r2SCAN+rVV10 run on BF₃ adsorbed on fluorinated β-Ga₂O₃(010) with 2.9 terminal and 8.7 bridging F per nm², non-dissociative adsorption, θ = 0.73 nm⁻² (remark: not checked against measurements; the surface is metastable, as it has a lower form) finished: adsorption energy (negative if bound) = -1.24 eV
RPBE//rev-vdW-DF2 run on CH₃ on the Al/Ni-terminated (110) surface of NiAl at an initial CH₂CHCH₂ coverage of 3.2 nm⁻², simulation cell of 0.94 nm² in the surface plane (remark: the same calculation in rev-vdW-DF2 missed its lab check on clean surfaces) finished: adsorption energy (negative if bound) = -1.03 eV, change in adsorption energy from the clean surface (positive if weaker) = 0.09 eV
rev-vdW-DF2 run on CO adsorbed on bare TiC(100), coverage 0.82 per nm², intact (remark: the same calculation in r2SCAN+rVV10 missed its lab check) finished: adsorption energy (negative if bound) = -1.49 eV
optB88-vdW//rev-vdW-DF2 run on atomic iodine on the cobalt/silicon-terminated CoSi(100) surface precovered with chlorine at 8.5 atoms/nm², simulation cell of 1.17 nm² in the surface plane (remark: the same calculation in rev-vdW-DF2 missed its lab check on clean surfaces; the surface itself rearranges; the layer rearranges into a higher form than its reference, and a lower one may exist) finished: adsorption energy (negative if bound) = -0.94 eV, change in adsorption energy from the clean surface (positive if weaker) = 1.74 eV
rev-vdW-DF2 run on adsorbed SiH₃Cl on the mixed Ru/Si-terminated (110) surface of CsCl-type RuSi with a precoverage of 13.4 O atoms per nm², simulation cell of 0.97 nm² in the surface plane (remark: this method missed its lab check on clean surfaces; the surface itself rearranges; the layer rearranges into a lower form than its reference; it may split as it lands; the layer has a lower arrangement that the search missed; may include a further rebuilding of the surface) finished: adsorption energy (negative if bound) = -0.34 eV
r2SCAN+rVV10//rev-vdW-DF2 run on Al(CH₃)₃ on Mo(321) with 3.0 preadsorbed (CH₃)₃CN per nm², simulation cell of 1.67 nm² in the surface plane (remark: the same calculation in rev-vdW-DF2 missed its lab check on clean surfaces; it may split as it lands; the layer has a lower arrangement that the search missed; the search may have missed a lower arrangement of the layer) finished: adsorption energy (negative if bound) = -1.49 eV
r2SCAN+rVV10 run on RuCp2 adsorbed on bare β-Mo2N(001), non-dissociative adsorption, θ = 0.69 nm⁻² (remark: this method missed its lab check; partly dissociated, with a bond stretched by over 18%; the surface is metastable, as it has a lower form) finished: adsorption energy (negative if bound) = -2.60 eV
rev-vdW-DF2 run on Al(N(CH₃)₂)2(acac) adsorbate on the (Al,Ru)-terminated RuAl(110) slab, acac: acetylacetonate (remark: this method missed its lab check) finished: adsorption energy (negative if bound) = -2.96 eV, formation energy (against Al(s), CH4(g), H2O(g), NH3(g) and H2(g)) = 3.84 eV